the reaction Al(iPr-amd)(C2H5)2* → Al(C2H5)2* + iPr-amd* on Al/Ni-terminated NiAl(110), iPr-amd: N,N'-diisopropylacetamidinate; harmonic transition-state theory on RPBE//rev-vdW-DF2 (remark: a much lower path may exist; DFT didn't follow the whole path); log10 kb (s⁻¹ per site, unit coverages) at 300 °C: -6.3; log10 of the reactive sticking probability at 300 °C: -32.9
hexagonal lanthana (space group P-3m1), N in an interstitial position, at the lowest point of the migration energy curve; HSE (remark: not checked against measurements); relaxation volume at charge +3, Fermi level at the top of the valence band: 19.0 Å³; V_rel (q = +3, EF = CBM): 21.6 Å³
an isolated pair of neutral Ti and Bi atoms, lowest electronic state found, head-on collision, by centre-of-mass energy; scalar-relativistic MP2 (remark: not checked against measurements; lacks spin-orbit coupling, which matters here); distance of closest approach at 1 eV: 2.068 angstrom; distance of closest approach at 3 eV: 1.907 angstrom; distance of closest approach at 10 eV: 1.732 angstrom; distance of closest approach at 30 eV: 1.477 angstrom; distance of closest approach at 100 eV: 1.176 angstrom
bare W(110), reaction Mo(MeCp)(CO)2(NO) → Mo(MeCp)(CO)(NO)* + CO* (Mo(MeCp)(CO)2(NO) = dicarbonyl(methylcyclopentadienyl)(nitrosyl)molybdenum) at a full inhibitor layer of acetic acid (bound by AcOH → C2H3O2* + ½ H2; 7.4 per nm²), less one molecule per cell,, 1.48 nm² cell; rev-vdW-DF2//r2SCAN+rVV10 (remark: not checked against measurements; other bonds change too; the inhibitors move aside, over an unknown barrier; the top may be a constrained point on the way into the layer); transition-state level, with the zero of energy at the separated reactants: 2.52 eV; shift of the transition-state energy by the inhibitor, inhibited less uninhibited surface, each at its best site: 8.31 eV